First-principles data

r2SCAN-L predicts that a neutral B interstitial in PdAuIn4 in P4/mmm (24-atom cell) has a density of states within about 0.4 eV of the Fermi level of 0.329 states/eV per atom.
DFT (PBEsol) gives a neutral Au antisite on the Ge site (Au_{Ge}) (next to 4 Au and 4 Zr) in AuZrGe2 in C2/m, No. 12 (vs. pure elements, 32 atoms/cell) a defect formation energy of 0.43 eV.
DFT (PBEsol) predicts that the (010) MoHfN2 surface in Pnma, No. 62 (6.0 Å thin film) has a surface energy of 2.51 J/m².
DFT (r2SCAN) gives PdRb2H6 in Fm-3m, No. 225 a lattice constant a of 8.526 Å.
hybrid DFT (HSE06) gives a P substitutional on N (P_{N}) in Co2RhFeN in P2/m, No. 10 (1 out of 6) (remark: doubtful: it includes the strain energy of another functional's geometry) a substitution energy of 0.93 eV.
DFT (PBEsol) gives Ru substituting for Co (8-fold site) in Sc3TaCo4 in P4/mmm (1 in 16) (remark: doubtful) a density of states within about 0.4 eV of the Fermi level of 0.723 states/eV per atom, a net spin moment of the cell of 5.019 μB and a largest spin moment on one atom of 0.567 μB.
hybrid DFT (HSE06) predicts that K2BeO2 in P21/c has a calculated widest gap near the Fermi level of 4.692 eV and a calculated gap between filled and empty levels of 4.692 eV.
hybrid DFT (HSE06) predicts that the (010) NbZr3Hf surface in P-1, No. 2 (7.0 Å thin film) (remark: doubtful: it includes the strain energy of another functional's geometry) has a surface energy of 1.70 J/m².